## Sc₂TaAsN₄ in P-6m2, No. 187
DFT-PBE results
density of electronic states g(E) within roughly 0.2 eV on either side of the Fermi level: 0.077 states/eV per atom

## L12 ScAl3 in Pm-3m, on the lattice of ScGa3
DFT-r2SCAN results
density of electronic states g(E) within roughly 0.2 eV on either side of the Fermi level: 0.285 states/eV per atom

## MgCu$_2$ in I4/mmm, No. 139
vdW-DF-C09 results
density of electronic states g(E) within roughly 0.2 eV on either side of the Fermi level: 0.306 states/eV per atom
average Fermi velocity: 10.54 10⁵ m/s

## WC-type MoP, +3.6% (0001) biaxial strain, out-of-plane dimension fixed
DFT-PBE results
density of electronic states g(E) within roughly 0.2 eV on either side of the Fermi level: 0.505 states/eV per atom
average Fermi velocity: 5.057 10⁵ m/s
strain energy per atom: 49.11 meV atom⁻¹
average in-plane normal stress (+ tensile, − compressive): 14.01 GPa

## InGaPSb in P3m1, No. 156, biaxially strained by +1.6% in the (0001) plane
WC results
density of electronic states g(E) within roughly 0.2 eV on either side of the Fermi level: 0.157 states/eV per atom
average Fermi velocity: 3.365 10⁵ m/s

## Sb$_3$Ga$_2$PAs$_4$ in R3m, No. 160
DFT-PBEsol results
remark: doubtful: the cells may differ in a second way, such as a distortion that only some of them made, so their differences needn't come from the stated change
density of electronic states g(E) within roughly 0.2 eV on either side of the Fermi level: 0.098 states/eV per atom

## ZrCl$_3$ in P6$_3$/mcm, No. 193, biaxially strained by +0.8% in the (0001) plane
r²SCAN+D3(BJ) results
remark: doubtful: the k-points may have missed a band edge, or a crossing of bands
density of electronic states g(E) within roughly 0.2 eV on either side of the Fermi level: 0.061 states/eV per atom

## PdPb$_2$ in I4/mcm, No. 140, biaxially strained by +0.5% in the (001) plane
optB86b-vdW results
density of electronic states g(E) within roughly 0.2 eV on either side of the Fermi level: 0.490 states/eV per atom
strain energy per atom: 0.447 meV atom⁻¹
average in-plane normal stress (+ tensile, − compressive): 0.597 GPa

## Ni$_3$Si in Pm$\bar{3}$m, No. 221
AM05 results
remark: doubtful
density of electronic states g(E) within roughly 0.2 eV on either side of the Fermi level: 0.460 states/eV per atom

## LiZn in R$\bar{3}$m, No. 166
DFT-PBEsol results
density of electronic states g(E) within roughly 0.2 eV on either side of the Fermi level: 0.333 states/eV per atom
average Fermi velocity: 9.713 10⁵ m/s

## RuO$_2$ in P4$_2$/mnm, No. 136
TPSS results
density of electronic states g(E) within roughly 0.2 eV on either side of the Fermi level: 0.522 states/eV per atom

## AuAg$_3$ in Pmmn, No. 59, uniaxial strain ε = -1.2% along [010]
DFT-PBEsol results
density of electronic states g(E) within roughly 0.2 eV on either side of the Fermi level: 0.247 states/eV per atom
applied uniaxial stress (σ > 0 for tension): -1.503 GPa

## Hf2ZrBC2 in P3m1, +2% uniaxial strain along [0001]
DFT-PBEsol results
density of electronic states g(E) within roughly 0.2 eV on either side of the Fermi level: 0.231 states/eV per atom

## B2 CoFe
DFT-r2SCAN results
density of electronic states g(E) within roughly 0.2 eV on either side of the Fermi level: 0.359 states/eV per atom
near-E$_F$ spin polarization: -22.60 %
largest on-site spin moment: 3.052 μB
experimental value: ordered moment 2.9 μB (for Fe, ordered alloy, neutron diffraction and magnetometer)

## Hg4 S1 Se1 Te2 in P4/mmm
RPBE results
density of electronic states g(E) within roughly 0.2 eV on either side of the Fermi level: 0.546 states/eV per atom

## Ni4MgGe in P-6m2
DFT-PBE results
density of electronic states g(E) within roughly 0.2 eV on either side of the Fermi level: 0.627 states/eV per atom

## TiVGe$_2$ in R$\bar{3}$m, No. 166
DFT-PBE results
density of electronic states g(E) within roughly 0.2 eV on either side of the Fermi level: 0.788 states/eV per atom
average Fermi velocity: 2.472 10⁵ m/s

## HfW$_2$N$_3$ in P$\bar{3}$m1, No. 164, cell parameters taken from HfNb$_2$N$_3$
DFT-PBEsol results
density of electronic states g(E) within roughly 0.2 eV on either side of the Fermi level: 0.411 states/eV per atom

## CoAg in P$\bar{6}$m2, No. 187
DFT-PBE results
remark: doubtful
density of electronic states g(E) within roughly 0.2 eV on either side of the Fermi level: 0.983 states/eV per atom

## CsCl-type LiPd in Pm$\bar{3}$m, No. 221
WC results
density of electronic states g(E) within roughly 0.2 eV on either side of the Fermi level: 0.308 states/eV per atom
average Fermi velocity: 8.063 10⁵ m/s
G$_{Hill}$: 32.82 GPa
Young's modulus (Voigt–Reuss–Hill average): 86.98 GPa
E − E(P$\bar{6}$m2): 27.80 meV atom⁻¹
Poisson's ratio (Hill): 0.325

## Ta4WC5 in R-3m
DFT-r2SCAN results
density of electronic states g(E) within roughly 0.2 eV on either side of the Fermi level: 0.331 states/eV per atom

## YBaCuFeO$_5$ in P4mm, No. 99, biaxially strained by -0.5% in the (001) plane
DFT-PBE results
density of electronic states g(E) within roughly 0.2 eV on either side of the Fermi level: 0.187 states/eV per atom
largest on-site spin moment: 3.284 μB
strain energy per atom: 0.721 meV atom⁻¹

## Zr$_2$CN in P4/mmm, No. 123, biaxially strained by -1.2% in the (001) plane
DFT-PBEsol results
density of electronic states g(E) within roughly 0.2 eV on either side of the Fermi level: 0.253 states/eV per atom
average Fermi velocity: 7.946 10⁵ m/s

## Mg$_4$MnO$_5$ in I4/mmm, No. 139, biaxially strained by -1% in the (001) plane
DFT-PBEsol results
density of electronic states g(E) within roughly 0.2 eV on either side of the Fermi level: 0.068 states/eV per atom
near-E$_F$ spin polarization: -9.68 %
largest on-site spin moment: 4.175 μB
strain energy per atom: 1.969 meV atom⁻¹
average in-plane normal stress (+ tensile, − compressive): -3.040 GPa